{"compound": "low-density a-InGaZnO₄ model with ρ = 5.53 g·cm⁻³", "system": "In atom (bonded to 5 O and 1 H; to 5 O without the defect; 2.11 Å from the defect) at an O vacancy holding two H (charge 0; as two H on metals; the missing O was bonded to 3 In and 1 Ga; nearest metals Ga at 1.9 Å, In at 2.3 Å, In at 2.4 Å, In at 2.8 Å and In at 3.6 Å)", "method": "r2SCAN meta-GGA", "remark": "such values missed their lab check, which had only other elements; a learned potential made the glass; includes a lasting rearrangement of the glass", "indium-115 quadrupolar coupling C_Q [MHz]": 272, "asymmetry ηQ of the quadrupole coupling tensor": 0.60}
{"compound": "amorphous oxide with a metal composition of In:Ga:Zn = 2:1:3", "system": "In atom (bonded to 5 O; 3.03 Å from the defect) at interstitial H (charge +1; as a hydroxyl; nearest metals Zn at 2.5 Å, In at 2.7 Å, In at 2.7 Å, In at 2.7 Å and Zn at 2.9 Å)", "method": "HSE06 on r2SCAN geometries", "remark": "such values missed their lab check, which had only other elements; a learned potential made the glass; includes a lasting rearrangement of the glass", "indium-115 quadrupolar coupling C_Q [MHz]": 246}
{"compound": "amorphous In-Ga-Zn oxide (In:Ga:Zn = 1:3:6)", "system": "In atom (bonded to 5 O; to 6 O without the defect; 2.82 Å from the defect) at an O vacancy (charge 0; the missing O was bonded to 1 In, 2 Ga and 1 Zn; nearest metals Ga at 1.6 Å, Ga at 1.7 Å, Zn at 1.8 Å, In at 2.8 Å and Ga at 3.2 Å)", "method": "r2SCAN meta-GGA", "remark": "such values missed their lab check, which had only other elements; a learned potential made the glass; the sign means little, as η is near 1", "indium-115 quadrupolar coupling C_Q [MHz]": -335, "asymmetry ηQ of the quadrupole coupling tensor": 0.96}
{"compound": "amorphous In-Ga-Zn oxide (In:Ga:Zn = 2:1:1)", "system": "In atom (bonded to 6 O; 3.96 Å from the defect) at interstitial H (charge -1; as H on metal; nearest metals In at 1.9 Å, In at 2.0 Å, Ga at 3.2 Å, Ga at 3.3 Å and In at 3.3 Å)", "method": "LAK on r2SCAN geometries", "remark": "such values missed their lab check, which had only other elements; a learned potential made the glass; usually not the lowest form at this charge", "indium-115 quadrupolar coupling C_Q [MHz]": -191}
{"compound": "amorphous In₂O₃ (a-In₂O₃)", "system": "In atom (bonded to 6 O at 2.10 to 2.36 Å), pristine, quenched model 2", "method": "HSE06 on r2SCAN geometries", "remark": "such values missed their lab check, which had only other elements; a learned potential made the glass", "indium-115 quadrupolar coupling C_Q [MHz]": -166}
{"compound": "amorphous In-Zn oxide (In:Zn = 1:1)", "system": "In atom (bonded to 6 O; 3.02 Å from the defect) at interstitial H (charge -1; as H on metal; nearest metals In at 1.8 Å, In at 2.0 Å, In at 2.9 Å, In at 2.9 Å and In at 3.0 Å)", "method": "r2SCAN meta-GGA", "remark": "such values missed their lab check, which had only other elements; a learned potential made the glass; usually not the lowest form at this charge", "indium-115 quadrupolar coupling C_Q [MHz]": -200, "asymmetry ηQ of the quadrupole coupling tensor": 0.69}
{"compound": "amorphous oxide with a metal composition of In:Ga:Zn = 4:1:1", "system": "In atom (bonded to 5 O; 3.59 Å from the defect) at an O vacancy (charge +2; the missing O was bonded to 3 In and 1 Ga; nearest metals Ga at 1.6 Å, In at 2.1 Å, In at 2.5 Å, In at 2.8 Å and In at 3.3 Å)", "method": "r2SCAN meta-GGA", "remark": "such values missed their lab check, which had only other elements; a learned potential made the glass", "indium-115 quadrupolar coupling C_Q [MHz]": 208, "asymmetry ηQ of the quadrupole coupling tensor": 0.29}
{"compound": "amorphous In-Ga-Zn oxide (In:Ga:Zn = 4:2:3)", "system": "In atom (bonded to 5 O; 2.96 Å from the defect) at interstitial H (charge -1; as H on metal; nearest metals In at 1.9 Å, In at 2.1 Å, In at 3.0 Å, Zn at 3.3 Å and Ga at 3.6 Å)", "method": "LAK on r2SCAN geometries", "remark": "such values missed their lab check, which had only other elements; a learned potential made the glass; usually not the lowest form at this charge", "indium-115 quadrupolar coupling C_Q [MHz]": 203}